Crystal; Symmetry; System; Functional; Remark; Result
interstitial O in amorphous In-Ga-Zn oxide (In:Ga:Zn = 5:1:3); -; at a site where it rests at charge 0 as a peroxide ion, with O bonded to Zn at 2.02 Å, Zn at 2.03 Å, In at 2.40 Å, and O bonded to In at 2.13 Å, In at 2.14 Å, Fermi level at the conduction band minimum, against ½O2; DFT-r2SCAN; "a learned potential made the glass; not checked against measurements, and a related check on crystals missed; a single hole may be bound too weakly; one site in one model; includes a lasting rearrangement of the glass"; defect formation energy, q = -1 0.29 eV
amorphous InGaZnO4; -; O atom (neighbours Zn at 1.94 Å (which has 4 O), Zn at 2.08 Å (6 O), In at 2.10 Å (6 O), Zn at 2.13 Å (5 O)), defect-free, quenched sample 7, 1 eV broadening, energy scale calibrated to ZnO's measured peak; r²SCAN with a full core hole; "such values missed their lab check; a learned potential made the glass"; "O K-edge absorption onset at a cross section of 0.25 Mb 531.54 eV; center of mass of the O K-edge XAS spectrum between 528 and 548 eV 538.66 eV; O K-edge NEXAFS peak position (1st of 4) 533.7 eV; energy position of oxygen K-edge XANES peak 2 of 4 535.8 eV; O K-edge XANES peak position (peak 3 of 4) 541.4 eV; energy position of peak 4 of 4 in the O K-edge X-ray absorption near-edge structure 544.2 eV"
β-Si3N4; -; interstitial Ir atom, net spin 0 μB at charge +3 and 1 μB at charge +2; DFT-HSE06; "the carrier changes its orbital on the way; such barriers missed their lab check, and real ones can be far lower"; "classical thermal barrier for hole capture from the 1D configuration-coordinate model, starting charge state +2 0.08 eV; activation barrier for capture of a hole at charge +2, Marcus model 0.08 eV"
TMS-functionalized α-cristobalite SiO2(101) with 2.4 O-TMS and 2.4 OH per nm²; -; "C atom (bonded to 2 H, C and Al; C-C 1.53 Å, C-Al 1.98 Å) of intact adsorbed AlEt3, coverage 0.61 per nm²"; r²SCAN ΔSCF on r²SCAN+rVV10 geometries; "its lab check passed, but had no case like this; one of several forms of this termination"; C 1s binding energy (referenced to the vacuum level of the adsorbate-free surface, calibrated to one measured line) 287.89 eV
clean Ru(0001) surface; -; N atom (bonded to N) of intact adsorbed N2, coverage 0.99 per nm²; r²SCAN ΔSCF on r²SCAN+rVV10 geometries; -; binding energy of the N 1s photoemission line (zero at the Fermi level, calibrated using one measured line) 398.66 eV
SiO2 on (110) silicon; -; "interstitial H (charge +1; 4.3 Å into the amorphous SiO2 from the interface; nearest its centre are H at 0.0 Å, O at 1.0 Å and O at 2.0 Å) in a stack"; PBEsol on HSE06 geometries; "atoms' shifts narrowly missed their lab check; one small model of the interface"; "defect-induced initial-state ΔE_B(O 1s) for one atom at a distance of 1.0 Å from the defect center 3.51 eV; defect-induced initial-state ΔE_B(O 1s) for one atom at a distance of 2.0 Å from the defect center 1.22 eV; defect-induced chemical shift of the silicon 2p binding energy (initial state, one atom, lower-valued of 2 environments at 2.3 Å from the defect centre) 1.39 eV; defect-induced ΔE_B(Si 2p) (initial state, one atom 2.3 Å from the defect center, higher of 2 distinct values there) 1.48 eV; defect-induced initial-state ΔE_B(O 1s) for one atom at a distance of 2.5 Å from the defect center 0.77 eV; defect-induced initial-state ΔE_B(O 1s) for one atom at a distance of 2.6 Å from the defect center 1.03 eV"
one Co atom on free-standing pristine monolayer h-BN, at 4% biaxial tension; -; where it lands; r²SCAN+rVV10; -; "QTAIM charge of Co 0.14 e; Hirshfeld spin population of Co, N↑ − N↓ 2.78 μB; total magnetisation 3 μB; minimum Co–B distance 2.30 Å; minimum Co–N distance 2.31 Å"
the gas-phase ion-pair formation e⁻ + SiMe2Cl → SiMeCl⁺ + CH3⁻ + e⁻; -; -; r²SCAN-D4//ωB97X-D3(BJ); not checked against measurements; E_th (thermochemical, 0 K) 10.93 eV
Ir(111) clean surface; -; reaction MoO2Cl2 → MoO2Cl* + Cl* (dissociative adsorption), 1.02 nm² cell; rev-vdW-DF2//r²SCAN+rVV10; not checked against measurements; "reaction energy relative to the separated reactants -2.02 eV; reaction energy relative to the separated reactants, product at the best site found -2.07 eV"
reactant complex of the gas-phase reaction HfCpCl3 + Si(OSiH3)3 → HfCpCl2 + SiCl(OSiH3)3; -; "doublet; second reactant: a molecular model of an E′ centre, which is a threefold Si with an unpaired electron; surface modeled: silica"; ωB97X-D3(BJ); -; "Hf–Cl distance (bond broken in the reaction) 2.40 Å; Mayer bond order for the hafnium–chlorine bond that undergoes cleavage in the reaction 0.91; Si-Cl bond distance (bond that forms during the reaction) 3.08 Å; Mayer bond order of the Si–Cl bond formed in the reaction 0.11"
first transition state in the aqueous cleavage of the Si-O bond of Si(CH2Cl)(OH)2-OSiH3 (a cluster model of a low-k film or a silane's monolayer) by F⁻; -; "3 further explicit waters, etchant at 1 mol/L, associative path; at this point: Si-F forms"; B3LYP-D4/C-PCM; -; "length of the Si–O bond to the leaving group 1.675 Å; imaginary frequency magnitude 111 cm-1; length of the forming Si–F bond 2.201 Å; angle between the forming bond and the leaving-group bond 177 degrees"
parallel-stacked BN bilayer with the top-layer anions directly above the bottom-layer cations; -; at +1% biaxial strain, sites lettered from the bottom, anions in capitals; DFT (LDA); not checked against measurements; "vdW gap d_vdW (atomic plane to atomic plane) 3.221 Å; ΔV (top vacuum − bottom vacuum) 159.6 mV; interlayer shear mode of rigid layers 37.9 cm-1; interlayer breathing frequency ω_LB in the rigid-layer model 82.2 cm-1; site-averaged interlayer electrostatic potential difference φ_upper − φ_lower 155.2 mV"
Zn(iPr-amd)(C2H5) adsorbed on Cu(111); -; iPr-amd: N,N'-diisopropylacetamidinate; r²SCAN+rVV10//rev-vdW-DF2; "the same calculation in rev-vdW-DF2 missed its lab check on binding energies; some starts fell apart, so it may be short-lived"; "harmonic ΔG_ads at 200 °C, 10 Pa -0.45 eV; harmonic ΔG_ads at 300 °C, 10 Pa -0.12 eV; harmonic ΔG_ads at 400 °C, 10 Pa 0.20 eV"
isolated neutral Fe–Co diatomic system; -; lowest electronic state found, spin-unrestricted; scalar-relativistic ωB97M-V; unlike r2SCAN's; "net unpaired electron count at an internuclear distance of 0.5 Å 1; net unpaired electron count at an internuclear distance of 1.4 Å 3"
Ru(CO)(PF3) → Ru(CO) + PF3 (gas phase); -; -; ωB97M-V//ωB97X-D3(BJ); "not checked against measurements; unsure, as CCSD(T) disagrees; a ground state's spin is unsure"; bond dissociation energy at 0 K 1.50 eV
bixbyite In2O3; Ia-3; Al on In's site, charge +1, spin 1/2, on the In site with 6 O at a mean 2.19 Å, about C2 symmetry, nucleus: In with 5 O at 2.11 to 2.19 Å, 2.53 Å from the atom with the most spin, mean of 2 alike; DFT-HSE06; the isotropic part lacks core polarization; "¹¹⁵In isotropic hyperfine constant -130 MHz; axial hyperfine parameter b for indium-115 (with A∥ = a + 2b) 2.67 MHz"